Calculated properties

Q: What does LAK on r2SCAN geometries give for an O atom (bonded to 3 In at 2.06 to 2.19 Å) in amorphous In-Ga-Zn-O (In:Ga:Zn = 3:1:1) (defect-free, quenched sample 2) (remark: such values missed their lab check; a learned potential made the glass)?
A: The ¹⁷O quadrupole coupling constant (C_Q) is 4.96 MHz.

Task: estimate the HSE06 on r2SCAN geometries result for an O atom (bonded to 3 Ga; 2.67 Å from the defect) at an O vacancy holding one H (charge +1; as H on metal; the missing O was bonded to 3 Ga; nearest metals Ga at 1.8 Å, Ga at 1.8 Å, Ga at 2.6 Å, Ga at 3.1 Å and Ga at 3.4 Å) in amorphous Ga2O3 (remark: such values missed their lab check; a learned potential made the glass).
Answer: ¹⁷O quadrupole coupling constant (C_Q) 5.85 MHz